| Formula | Case | Theory | out-of-plane strain ε_⊥ for the (0001) orientation [%] |
|---|---|---|---|
| phenacite-type Ge3N4 | biaxial ε_∥ = +0.5%, (0001) plane | DFT (PBE) | -0.226 |